DFT results

wurtzite GaN with 12.5% Zn and 12.5% Hf on the cation sublattice, relaxed lattice parameters and positions (zero stress), one Ga36Zn6Hf6N48 SQS, no configurational averaging / r²SCAN+rVV10 / mean BEC of N perpendicular to c: -2.70 e / mean Z*_∥(N), parallel to c: -2.88 e
amorphous InGaZnO4 (cooled at 270 K/ps), O atom (bonded to 2 In and 2 Zn; 2.69 Å from the defect) at an O vacancy holding two H (charge 0; as two H on metals; the missing O was bonded to 2 Ga and 1 Zn; nearest metals Zn at 1.8 Å, Ga at 2.0 Å, Ga at 2.2 Å, In at 3.6 Å and Zn at 3.7 Å) / r2SCAN (remark: such values missed their lab check; a learned potential made the glass; includes a lasting rearrangement of the glass) / ¹⁷O quadrupolar coupling constant C_Q: 1.23 MHz / EFG asymmetry parameter η: 0.07
CH3NH2 adsorbed on Sc/Si-terminated ScSi(010) (axes c < a < b) / RPBE//rev-vdW-DF2 (remark: the same calculation in rev-vdW-DF2 missed its lab check; the program warned about an electronic state) / energy of adsorption (negative = exothermic): -0.66 eV / formation energy w.r.t. CH4(g) + NH3(g) + H2(g): 0.50 eV
SrNi2As2 (space group I4/mmm), r2SCAN structure / r²SCAN + SOC + Boltzmann transport with a constant mean free path (remark: not checked against measurements) / three-axis average of the transverse orbital MR at a field-mean free path product of 100 T nm: 1.0 % / three-axis average of the transverse orbital MR at a field-mean free path product of 1000 T nm: 34 % / three-axis-averaged longitudinal orbital magnetoresistance at Bλ = 100 T·nm: 0.32 % / three-axis-averaged longitudinal orbital magnetoresistance at Bλ = 1000 T·nm: 9.9 %
the gas-phase reaction CuCl → Cu + Cl / a collision-limit estimate on r²SCAN-D4//PBE0-D3(BJ) (remark: not checked against measurements) / upper-bound log10 k(p→∞) at 200 °C, with k in s⁻¹: -26.3 / upper-bound log10 k(p→∞) at 300 °C, with k in s⁻¹: -19.1 / upper-bound log10 k(p→∞) at 400 °C, with k in s⁻¹: -14.1
Hf–N hydrolysis step in wet etching of surface-oxidized hafnium nitride by pure water (Hf(OH)3-NHHf(OH)3 cluster), hydrolysis in pure water, 3 additional explicit water molecules / PBE0-D3(BJ)/SMD//B3LYP-D4 (remark: this method missed its lab check; the change with temperature is unreliable; the metal has fewer neighbors than in many solids, so may react far more easily than its film; the metal may hold too few waters; ωB97M-V's barriers on metals are below measured ones; forms with a further bridge, which can be much lower, were left out) / log10 of the Eyring rate constant per bond (s⁻¹) in pure water at 80 °C: 6.2 / log10 of the Eyring rate constant per bond (s⁻¹) in pure water at 160 °C: 7.6
the gas-phase dissociative ionization e⁻ + AlEt2Cl → AlEtCl⁺ + C2H5 + 2 e⁻ / r²SCAN-D4//ωB97X-D3(BJ) (remark: not checked against measurements) / minimum energy thermochemically required for the reaction at 0 K: 9.92 eV
O(2×2)/Ru(0001) surface with hcp-site O at 1/4 ML coverage, surface O atom (bonded to 3 Ru, and to Al of the adsorbate; 0.1 Å above the adsorbate-free surface's top heavy atom) beside intact adsorbed AlMe3, adsorbed at an areal density of 0.99/nm² / PBEsol ΔSCF on r²SCAN+rVV10 geometries (remark: its lab check passed, but had no case like this; partly dissociated, with a bond stretched by over 18%; at best metastable, as a reacted form is lower) / O 1s BE (vs. E_F, one-point calibration to experiment): 530.97 eV
[MoO(NH2OH)(OH)3] in water, distorted square pyramidal, doublet, ligand bound by 1 O on N, protonated at amine N; ligand, in any protonation state: hydroxylamine / B3LYP-D4/C-PCM with no outer waters / r(O–H) for the most positive H: 0.970 angstrom / zero-point energy (ZPE): 227.7 kJ mol⁻¹ / molybdenum coordination number (CN): 5
single Ir adatom at an A-type step on Ir(111) with Ni in every other edge site / RPBE (remark: the same calculation in r2SCAN+rVV10 missed its lab check on barriers; the adatom is metastable, as it's lower once it enters or rearranges the surface; the added element's arrangement is assumed) / terrace migration energy for hopping, upper terrace: 0.516 eV / E_a for hopping along the step foot: 1.277 eV / activation energy for hopping down over the step edge, starting at the upper edge: 0.768 eV / E_ES (hopping), descent saddle relative to terrace saddle: 0.186 eV / exchange barrier for interlayer transport down the step, measured from the upper-edge site: 0.239 eV / excess energy of the exchange-descent transition state over the terrace-diffusion transition state: -0.343 eV
α-quartz SiO2 (space group P3221), Pd on Si's site / DD-RSH-CAM (remark: less sure for a partly filled d or f shell; the host's gap may be too wide) / donor level (+/0) above E_v: 2.57 eV / donor level (+/0) below E_c: 8.36 eV / acceptor level (0/-) above E_v: 4.12 eV / acceptor level (0/-) below E_c: 6.81 eV / double acceptor level (-/2-) above E_v: 6.77 eV / double acceptor level (-/2-) below E_c: 4.16 eV
bare Co(0001), bis(cyclopentadienyl)cobalt adsorbed on a full inhibitor layer of (dimethylamino)trimethylsilane (bound by SiMe3(NMe2) → SiC5H14N* + ½ H2; 2.0 per nm²), less one molecule per cell,, 1.47 nm² cell / optB88-vdW//r²SCAN+rVV10 (remark: not checked against measurements) / molecular adsorption energy, E(surface + molecule) − E(surface) − E(molecule): -1.36 eV
amorphous Ga-Zn mixed oxide with a molar Ga-to-Zn ratio of 1:1, Ga atom (neighbours O at 1.83, 1.85 and 1.91 Å; H at 1.56 Å; nearest metal Zn at 2.85 Å; 1.56 Å from the defect) at interstitial H (charge -1; as H on metal; nearest metals Ga at 1.6 Å, Zn at 2.4 Å, Ga at 3.0 Å, Ga at 3.2 Å and Zn at 3.3 Å) / r²SCAN ΔSCF (remark: not checked against measurements; a learned potential made the glass; usually not the lowest form at this charge; without the cell's charged background, about 0.2 eV higher per unit of positive charge) / ΔBE(Ga 2p) relative to the Ga mean in the defect-free film: -0.38 eV
ZnO (space group P63mc), 1/3[-1-123](11-22) slip, slip between atomic layers separated by 1.04 Å / r2SCAN / slip vector magnitude: 6.134 angstrom
clean (100) surface of TiC, (dimethylamino)trimethylsilane adsorbed, 1.21 nm² supercell, gas pressure 10 Pa / transition-state theory on r²SCAN+rVV10 (remark: not checked against measurements) / log10 of the equilibrium fractional coverage by the intact molecule at 250 °C, ignoring reactions: -5.3
substitutional Sb on the N site (Sb_N) in freestanding monolayer h-BN / rev-vdW-DF2 (remark: such values missed their lab check) / donor level (+/0) above E_v: -0.53 eV / (+1/0) charge transition level relative to the vacuum level: -6.50 eV / acceptor level (0/-) above E_v: 4.50 eV / (0/-1) charge transition level relative to the vacuum level: -1.47 eV